- AsIn<sub>4</sub>K<sub>4</sub>P<sub>3</sub> (P1): DD-RSH-CAM theoretical band gap 1.18 eV